DFT results

When Sr2CoScO5 (P21, no. 4) is calculated with r2SCAN+U, the volume per atom is 13.4 Å³ per atom.